* Y3CuZn2 [P4/mmm]: r²SCAN mass per unit volume 5.797 g/cc, mean nearest-neighbour (NN) spacing 3.041 Å, cell length a 3.518 Å, c 10.67 Å, avg. NN distance at the Cu site (8 neighbors) 3.021 Å